First-principles data

## HfB2 (P6/mmm, no. 191), substitutional beryllium impurity at the boron site
r2SCAN meta-GGA results
Bader charge on Be: 1.28 e
magnetic moment on the Be atom: 0 Bohr magnetons
relaxation volume: 3.4 Å³
shortest Be-B interatomic distance: 1.87 Å

## Si₂=N• dangling bond with added F near the polar-face Si3N4/GaN interface, a-Si3N4/GaN(0001) Ga-face, interface 1, 2.7 Å into the a-Si3N4
HISS results
remark: one site in one model; shallow levels aren't counted; a lower structure may be missing; the passivant doesn't stay bonded at the defect; the defect moves or rebonds away from this site
equilibrium charge state with EF = E_VBM of GaN: 0.00 e
stable defect charge state at EF = EC of GaN: -2 e

## SrF2 (Fm-3m, no. 225), CaF2-type, under pure shear stress on (001) along [110]
r2SCAN meta-GGA results
remark: past the first instability in r2SCAN
frequency of the softest non-translational phonon mode in a small supercell under 24.5% shear strain (negative values denote imaginary modes): -1.46 THz

## O diffusion along the coincidence interface of Ir(111) with two sheets of graphene, matched at 13:16 surface cells, rotated by 13.9°, graphene strained by -0.5% and -0.5%
rev-vdW-DF2 results
remark: the same calculation in r2SCAN missed its lab check; an idealized interface
E(substitutional O) − E(most stable O state there): 1.28 eV
relative energy of interstitial O, referenced to the most stable O state there: 0.00 eV

## the reaction Ni(PF3)4(g) + 2 SiH3N(CH3)2(g) → NiSi2(s) + 2 HN(CH3)2(g) + 4 PF3(g) + 2 H2(g)
r2SCAN+rVV10//rev-vdW-DF2 results
remark: this method missed its lab check, putting depositions too far uphill
reaction energy from total electronic energies: 1.73 eV
Gibbs free energy of reaction at 200 °C and 1 bar partial pressure of each gas: -1.79 eV
Gibbs free energy of reaction at 300 °C and 1 bar partial pressure of each gas: -2.47 eV
Gibbs free energy of reaction at 400 °C and 1 bar partial pressure of each gas: -3.15 eV

## clean rutile TiO2 (110) surface, ordered monolayer of the carboxylic acid C7HF5O2 (R-COOH → RCOO* + H*, R = pentafluorophenyl, H* on a surface anion)
r2SCAN+rVV10 on rev-vdW-DF2 geometries results
remark: this kind of calculation missed its lab check; sensitive to the slab's thickness
surface coverage that minimizes the energy per molecule (out of 2.09, 2.61 and 3.49): 2.09 molecules/nm²

## F-terminated m-HfO2(-111) (18.3 F nm⁻²), Al atom (bonded to O and 2 C, and to F of the surface) of intact adsorbed AlMe2(OiPr), adsorbed at an areal density of 0.76/nm²
r2SCAN on r2SCAN+rVV10 geometries results
remark: the surface is metastable, as it has a lower form; a bond of the surface opens
ground-state q_Bader(Al): 2.35 e
Bader charge of Al with the core hole (hole charge included): 2.54 e
adsorbate's uptake of Bader electrons in response to core ionisation (overstates the charge transfer): 0.15

## Ta4 cluster adsorbed on clean GaN(10-10), most stable structure located, not reacted with the substrate
rev-vdW-DF2 results
remark: the same calculation in r2SCAN+rVV10 missed its lab check; the intact adatom is only metastable; rests on an intact structure that is metastable against reacting with the surface; the flat form isn't level
cluster binding energy per atom vs. separated adatoms on the surface (positive = bound): 0.26 eV
energy cost of splitting off one atom as an isolated adatom: 1.09 eV

## slab of Ge(111) whose top-layer atoms are each capped with one H, etch step (*Ge)GeHCl2 → *GeH + GeCl2(g) (GeCl2 leaving), cell area 1.25 nm²
r2SCAN+rVV10 results
Ge-H distance at the transition state (a bond that the reaction forms): 2.01 Å
scissile Ge–H bond length in the transition structure: 1.71 Å
TS bond distance of the Ge–Ge bond cleaved in the reaction: 2.55 Å
transition-state imaginary frequency ν‡ (lower limit): 246 cm-1

## Mo3Si (Pm-3n, no. 223), suspended 0.78 nm diameter [100]-oriented nanowire, 16 atoms/cell, cell formula Mo12Si4
r2SCAN meta-GGA results
remark: this method missed its lab check on elements' work functions; magnetic here, unlike the bulk, perhaps spuriously
work function Φ: 4.35 eV

## V2N (P-31m, no. 162), substitutional gold impurity at the nitrogen site, most stable of the symmetry-inequivalent sites, chemical-potential limits from the pure elements or the onset of spontaneous vacancies, other compounds neglected
RPBE on r2SCAN geometries results
remark: not checked against measurements
solution energy of Au under V-rich conditions, relative to bulk Au: 4.71 eV
solution energy of Au under N-rich conditions, relative to bulk Au: 7.26 eV

## protonolysis reaction SiH2FI(g) + HF(g) → SiH2F2(g) + HI(g)
ωB97X-D3(BJ) results
ΔS‡ (298 K, 1 bar, singlet path, vs. separated reactants): -138.6 J/(mol K)
zero-point energy of the singlet transition state relative to the separated reactants: 4.3 kJ/mol

## complexation equilibrium [Ba(H2O)9]²⁺ + C6H4O2²⁻ ⇌ [Ba(C6H4O2)(H2O)6] + 3 H2O in water, ligand, in any protonation state: catecholate
PBE0-D3(BJ)/SMD//B3LYP-D4 with no outer waters results
remark: the same calculation in ωB97M-V/SMD missed its lab check; the method's mean absolute error on like measurements is 10.0 log units
base-10 logarithm of the binding constant K at 25 °C: 12.9

## splitting of surface-bound SiH4 into adsorbed SiH3 and one hydrogen adatom on the silicon-terminated (10-12) face of TaSi2 precovered with 6.5 iodine atoms per square nanometer, supercell area of 1.53 nm²
rev-vdW-DF2 results
remark: the barrier may be far too high, as the path may not begin at the reactant's lowest pose; the surface itself rearranges; the layer rearranges into a higher form than its reference, and a lower one may exist; the search may have missed a lower arrangement of the layer; getting through the layer probably has a higher barrier
d(Si–H) at the transition state for the bond being cleaved: 1.98 Å
magnitude of the TS imaginary frequency with the slab atoms held fixed: 229 cm-1
net QTAIM charge on the adsorbate in the transition state: -0.99 e
ΔE_ZPE‡ for the forward reaction: -0.10 eV

## O-centered Hf₂O dangling bond near the monolayer WS2–amorphous HfO2 interface after H addition, distance from interface 2 into the amorphous HfO2: 1.5 Å
HSE06+D3(BJ) results
remark: one site in one model; a lower structure may be missing; not checked against measurements
binding energy (positive if bound) relative to interstitial H 5.6 Å into the amorphous HfO2 (Fermi level at the VBM of monolayer WS2): 0.47 eV
binding energy (positive if bound) relative to interstitial H 5.6 Å into the amorphous HfO2 (Fermi level at mid-gap of monolayer WS2): 0.68 eV
binding energy (positive if bound) relative to interstitial H 5.6 Å into the amorphous HfO2 (Fermi level at the CBM of monolayer WS2): 0.68 eV

## a free-standing (100) film of 6 cation layers cut from polar orthorhombic (Pca21) HfO2, polar axis c, 1×2 cell, bare, doped with 2 Nd for Hf and 1 O vacancy per 51 Å² cell, dopants in the outermost cation layer
r2SCAN on r2SCAN+rVV10 geometries results
remark: not checked against measurements; the doped film is only metastable; includes a lasting rearrangement of the host
solution energy of Nd taking up hexagonal Nd2O3 and giving off monoclinic HfO2: -0.186 eV per Nd
vacuum-level step change ΔΔE_vac (doped minus undoped, dopant side minus opposite side): -1.01 eV